Calculated properties

crystal; space group; system; functional; remark; result
Al-substituted polar orthorhombic ZrO₂ with Al on 6.25% of cation sites and 1.56% of the O sites vacant to compensate it; -; (001) film at -2% biaxial strain, one quasi-random Zr30Al2O63 cell, single domain, axis 1 the long one and 3 along the polarization as counted from fluorite; PBEsol; not checked against measurements; "elastic stiffness C44 67 GPa; elastic stiffness C55 68 GPa; elastic stiffness C66 110 GPa"
gaseous SiMe3(NMe2); -; -; PBE0-D3(BJ); -; "molecular dipole moment 0.19 D; HOMO energy level -6.03 eV; computed HOMO–LUMO gap 5.78 eV; ZPE correction to the electronic energy 507.0 kJ/mol; standard entropy S° at 298 K 431 J/(mol K); strongest IR band position (harmonic) 2961 1/cm"
Pd₂CaP₂; I4/mmm, no. 139; r2SCAN structure; r2SCAN + SOC + Boltzmann transport with a constant relaxation time; "the same calculation in r2SCAN missed its lab check on Hall coefficients for a constant mean free path; the mean Hall coefficient's sign depends on the scattering that is assumed"; "weak-field ordinary Hall coefficient at 295 K with the magnetic field along the a axis -0.750 ×10⁻¹⁰ m³/C; ordinary part of the weak-field Hall coefficient at 295 K for H//c (RH < 0 if electron-like) 0.682 ×10⁻¹⁰ m³/C; ordinary Hall coefficient R0 in the weak-field limit at 295 K, averaged over directions (negative for electron-like carriers) -0.273 ×10⁻¹⁰ m³/C"
H₂O(ad) + O(ad) → 2 OH(ad) on (111)-oriented Rh; -; -; harmonic transition-state theory on rev-vdW-DF2; "this method missed its lab check on barriers; a lower minimum lies just before the saddle"; "log10(kf/s⁻¹) at 200 °C, per site at unit coverages 8.8; log10(kf/s⁻¹) at 300 °C, per site at unit coverages 9.2; log10(kf/s⁻¹) at 400 °C, per site at unit coverages 9.6"
(100) surface of silicon, initially bare with p(2×2) buckled dimers, after addition of 10.2 chlorine atoms per square nanometer; -; one impact of a neutral 25 eV Ar atom, incident along the normal, on a line that passes 1.95 Å from Cl 1.1 Å below the top and 1.75 Å from Si 4.3 Å below the top, slab at 0 K, at the moment of the greatest force on the projectile; RPBE on r2SCAN geometries; "not checked against measurements; one trajectory, not a mean"; system potential energy measured from that of the unperturbed target and the free projectile 14.35 eV
AlN(101̄0) (clean surface); -; "surface Al atom (bonded to 3 N, and to F of the adsorbate; 0.1 Å above the adsorbate-free surface's top heavy atom; Al-N 1.84 to 1.92 Å, Al-adsorbate F 1.68 Å) beside reacted SF6 (split into F3S (on N) and 3 × F (on Al)), coverage 1.08 per nm²"; r2SCAN ΔSCF on r2SCAN+rVV10 geometries; "its lab check passed, but had no case like this; its calibration, in a metal, may not carry over; other products may be lower"; binding energy Eb of the aluminum 2p3/2 level with respect to the vacuum level of the surface without adsorbates (calibrated to one measured line) 77.52 eV
dissociation of adsorbed Ir(CH₂CHCH) into Ir* and CH₂CHCH* on Ir(211); -; -; optB88-vdW//rev-vdW-DF2; the same calculation in rev-vdW-DF2 missed its lab check; activation barrier relative to the adsorbed reactant 0.74 eV
t-phase (P42/nmc) ZrO₂ with an uncompensated O-vacancy concentration of 1.56% of O sites; -; stress-free, Zr32O63 cell; HSE06 on r2SCAN+rVV10 geometries; the same calculation in r2SCAN+rVV10 missed its lab check; energy above the polar orthorhombic phase (Pca2_1) 28.6 meV per formula unit
cyclo[CH2CH2CH2CH2CHCH] adsorbed on Si-terminated tetragonal MoSi2(112); -; -; optB88-vdW//rev-vdW-DF2; the same calculation in rev-vdW-DF2 missed its lab check on binding energies; "Gibbs free energy change on adsorption (harmonic) at 200 °C and 10 Pa 0.09 eV; Gibbs free energy change on adsorption (harmonic) at 300 °C and 10 Pa 0.37 eV; Gibbs free energy change on adsorption (harmonic) at 400 °C and 10 Pa 0.65 eV"
anatase TiO2; I41/amd; K on Ti's site; HSE06; this charge state isn't settled; "d_min(K–O), q = -3 2.23 Å; K displacement from the ideal lattice site, charge state -3 0.01 Å"
bare Cu(111) surface; -; "reaction [C4H9O3P]H* + Hf(NMe2)4 → [C4H9O3P]Hf(NMe2)3* + HNMe2 (Hf(NMe2)4 = tetrakis(dimethylamido)hafnium) at a full inhibitor layer of butylphosphonic acid (bound by BuPO3H2 → PC4H10O3* + ½ H2; 5.4 per nm²), 1.48 nm² cell, gas at 10 Pa"; transition-state theory on optB88-vdW//r2SCAN+rVV10; "not checked against measurements; from a constrained structure, not a true saddle; the final products' energy is unknown; with estimated vibrations"; "log10 of the net turnover frequency in s⁻¹ at 150 °C, neglecting competing reactions -28.5; log10 of the net turnover frequency in s⁻¹ at 250 °C, neglecting competing reactions -24.1; log10 of the net turnover frequency in s⁻¹ at 350 °C, neglecting competing reactions -21.1"
N vacancy near the interface of Si₃N₄ deposited on the polar faces of GaN; -; 1.2 Å into the amorphous Si3N4 from interface 1, the Ga face, (0001), of GaN against Si3N4, at a site bonded to 1 Ga + 2 Si; HSE06; one site in one model; "total spin magnetic moment (q = -1) 0.00 μB; d_min(Si–Si) across the vacancy, q = -1 2.33 Å"
monoclinic β-Ga₂O₃ (C2/m) with 2.5% of the Ga atoms replaced by Ce (9.5×10²⁰ cm⁻³); -; periodic array of neutral dopants, site beside 6 O, at the undoped r2SCAN lattice, no spin-orbit coupling; TASK on r2SCAN geometries; "not checked against measurements; dopant states pin the Fermi level, so the carrier count is an estimate; the valence band edge is ill-defined"; "mean energy of the second-lowest majority-spin Ce f level in the conduction band (above the valence band edge) 5.75 eV; bottom of the second-lowest majority-spin Ce f level in the conduction band (above the valence band edge) 5.54 eV; top of the second-lowest majority-spin Ce f level in the conduction band (above the valence band edge) 5.94 eV; filling of the second-lowest majority-spin Ce f level in the conduction band 0.0 %; share on Ce of the second-lowest majority-spin Ce f level in the conduction band 91 %"
amorphous 2:1:2 indium-gallium-zinc oxide; -; O atom (bonded to 1 In and 3 Zn at 1.95 to 2.12 Å), defect-free, quenched sample 4; HSE06 on r2SCAN geometries; "such values missed their lab check; a learned potential made the glass"; C_Q (e²qQ/h) of ¹⁷O 4.69 MHz
amorphous InGaZnO₄ quenched at 3 K/ps; -; "In atom (bonded to 5 O; to 6 O without the defect; 2.53 Å from the defect) at an O vacancy (charge 0; the missing O was bonded to 1 In, 1 Ga and 2 Zn; nearest metals Ga at 1.6 Å, Zn at 1.9 Å, Zn at 2.5 Å, In at 2.5 Å and Ga at 3.5 Å)"; HSE06 on r2SCAN geometries; "such values missed their lab check, which had only other elements; a learned potential made the glass"; C_Q(¹¹⁵In) -469 MHz
the gas-phase dissociative ionization e⁻ + TaCl5(OH2) → TaCl4(OH2)⁺ + Cl + 2 e⁻; -; -; r2SCAN-D4//ωB97X-D3(BJ); not checked against measurements; thermochemical reaction threshold ΔE(0 K) 10.49 eV
a-Al₂O₃ functionalized with OH at 7.2 groups/nm²; -; "surface O atom (bonded to H and Al, and to W of the adsorbate; 0.6 Å below the adsorbate-free surface's top heavy atom) beside reacted W(NtBu)2(NMe2)2 (turned into C12H31N4W (with H from the slab, on O)), coverage 0.45 per nm²"; HSE06 ΔSCF on r2SCAN+rVV10 geometries; "its lab check passed, but had no case like this; one small patch, and a learned potential made the glass; the surface is metastable, as it has a lower form; other products may be lower"; "binding energy Eb of the oxygen 1s level with respect to the vacuum level of the surface without adsorbates (calibrated to one measured line) 537.15 eV; EB(O 1s) − EB(substrate O 1s) 1.15 eV"
surface reaction cyclo[CH(O)CHCHCHCHCH](ads) → cyclo[CCHCH(O)CHCHCH](ads) + H(ads) on Ru(0001); -; -; harmonic transition-state theory on optB88-vdW//rev-vdW-DF2; the same calculation in rev-vdW-DF2 missed its lab check on barriers; "log10 of the rate constant of the forward reaction in s⁻¹ at 200 °C 5.0; log10 of the rate constant of the forward reaction in s⁻¹ at 300 °C 6.5; log10 of the rate constant of the forward reaction in s⁻¹ at 400 °C 7.5; log10 of the reverse reaction rate per site in s⁻¹ at unit coverages and 300 °C 8.7"
the gas-phase dissociation SiCl2(OMe) → SiCl(OMe) + Cl; -; -; r2SCAN-D4//ωB97X-D3(BJ); not checked against measurements; bond dissociation energy at 0 K 3.00 eV
cubic Sc₂O₃; Ia3̄, no. 206; interstitial boron (Bᵢ) diffusion, path: the lowest for long-range travel, charge +3; r2SCAN; "a rival form or path lies close; not checked against measurements"; "migration volume ΔVm = ∂Em/∂P -2.3 Å^3; rate of change of the diffusion barrier with equibiaxial tensile strain in the (001) plane, lowest value over orientations -78 meV/%; highest slope of migration energy vs. tensile biaxial strain in the (001) plane among hop orientations 112 meV/%; lowest (signed) strain coefficient of the migration energy among orientations, under uniaxial tension along [110] -39 meV/%; highest change in migration barrier per unit tensile strain over all orientations, uniaxial stress along [110] 107 meV/%"
CH₃OH(ads) → CH₃(ads) + OH(ads) on NiSi₂(111) with Si termination; -; -; r2SCAN+rVV10//rev-vdW-DF2; the same calculation in rev-vdW-DF2 missed its lab check; "activation barrier relative to the adsorbed reactant 0.83 eV; transition-state energy referenced to the vapor-phase reactant 0.24 eV"
the reaction CH3CCH* → CH2CCH* + H* on W(110); -; -; RPBE//rev-vdW-DF2; -; "activation barrier relative to the adsorbed reactant 0.79 eV; transition-state energy referenced to the vapor-phase reactant -2.74 eV"
a-SiO₂ functionalized with OH at 4.1 groups/nm²; -; "Zr atom (in C12H34N4Zr; bonded to 4 N, and to O of the surface) of reacted Zr(NEtMe)4 (turned into C12H34N4Zr (with H2 from the slab, on O)), coverage 0.69 per nm²"; r2SCAN+rVV10; "one small patch, and a learned potential made the glass; the surface is metastable, as it has a lower form; other products may be lower"; "minimum Zr–N bond length 2.03 Å; max. Zr-N bond distance 2.43 Å; Zr–O bond length to the surface 1.98 Å; z − z(top heavy atom of the adsorbate-free surface) 1.5 Å"
LiNbO3; R3c; LiNbO3-type structure, in tension along [10-10], other stresses relaxed; r2SCAN; on a k-mesh that may miss the band edges; computed Eg at 10% strain in tension 3.42 eV
isolated system of one neutral helium atom and one neutral germanium atom; -; lowest electronic state found, spin-unrestricted; scalar-relativistic r2SCAN; -; "excess of α over β electrons at an interatomic distance of 1.3 Å 2; excess of α over β electrons at an interatomic distance of 1.4 Å 2; excess of α over β electrons at an interatomic distance of 1.5 Å 2; excess of α over β electrons at an interatomic distance of 1.6 Å 2; excess of α over β electrons at an interatomic distance of 1.8 Å 2; excess of α over β electrons at an interatomic distance of 2 Å 2"
Al; -; substitutional hafnium atom; PBEsol; this method missed its lab check; triply degenerate eigenvalue of the elastic dipole tensor (> 0 for dilatation of the crystal) 2.9 eV
reactant complex (RC) for the ligand-exchange reaction SiH₂Cl₂ + AlI₃ → SiHCl₂I + AlHI₂ in the gas phase; -; singlet; PBE0-D3(BJ)//ωB97X-D3(BJ); not checked against measurements; ΔH(298 K) relative to separated reactants -38.0 kJ/mol
wz-CoO(0001) with 5.7 bridging OH nm⁻², as a model of the native oxide on cobalt; -; "tricarbonyl(trimethylenemethane)ruthenium adsorbed on a full inhibitor layer of acetic acid (bound by AcOH + OH* → C2H3O2* + H2O; 5.7 per nm²), less one molecule per cell,, 1.40 nm² cell"; transition-state theory on optB88-vdW//r2SCAN+rVV10; "not checked against measurements; this method nearly closes the oxide's gap; with estimated vibrations"; "Arrhenius Ea for molecular desorption at 250 °C 0.76 eV; log10 of the molecular desorption rate constant in s⁻¹ at 150 °C 8.5; log10 of the molecular desorption rate constant in s⁻¹ at 250 °C 10.3; log10 of the molecular desorption rate constant in s⁻¹ at 350 °C 11.4"
MgO; -; phosphorus substitutional on oxygen, neutral, 1 unpaired electron; PBEsol (partly with r2SCAN force constants) + T-matrix and Boltzmann transport; "the same calculation in r2SCAN missed its lab check; leaves out scattering by the defect's spin or reorientation; the change in the bonds probably reaches beyond the atoms calculated; sensitive to a small gap between the defect's levels"; "number density of defects degrading the 300 K lattice thermal conductivity by 10% 1.1e+19 per cm³; number density of defects degrading the 300 K lattice thermal conductivity by 50% 1.6e+20 per cm³"
rock-salt MgO with 8 Sr for Mg in 16 formula units; -; one quasi-random cell, stress-free, space group P1, pseudocubic axes a ≤ b ≤ c, single domain at 0 K and fixed strain; PBEsol; "the same calculation in r2SCAN+rVV10 missed its lab check; r2SCAN+rVV10 misses the rise in permittivity seen in real (Be,Mg)O films"; "min. principal dielectric constant (static) 12.9; middle eigenvalue of the static dielectric tensor 14.9; max. principal static k-value 16.6"
amorphous HfO₂ with 6.7 OH per 100 Å² of surface; -; full inhibitor layer of isopropanol (bound by iPrOH + OH* → C3H7O* + H2O), 1.19 nm² cell, 5.0 molecules per nm²; r2SCAN+rVV10; "one patch of a glass that a learned potential made; the full layer is unfavourable at 200 °C and 100 Pa"; "top of the occupied states of the slab on the absolute (vacuum) energy scale -5.35 eV; conduction band minimum of the slab relative to vacuum -1.03 eV"
gas-phase reaction Hf(OMe)4(NH3) → Hf(OMe)4 + NH3; -; -; PBE0-D3(BJ); -; "reactant Hf-N distance to the leaving group 2.415 Å; total Wiberg-Mayer bond order to the dissociating ligand 0.30; relaxed force constant of the bond that breaks 84 N/m; QTAIM charge of the leaving ligand in the reactant 0.07 e; vertical electronic dissociation energy (unrelaxed fragments) 106 kJ/mol"